{"formula": "ordered ZrMoSi0.75Ge0.25", "sg": "Pm, No. 6", "xc": "DFT-r2SCAN", "density [g/cm3]": 7.368, "average nearest-neighbor distance [angstrom]": 2.609, "length of lattice vector a [angstrom]": 6.999, "lattice constant b [angstrom]": 3.534, "cell parameter along the c axis [angstrom]": 8.251, "β angle of the conventional unit cell [degrees]": 90.22}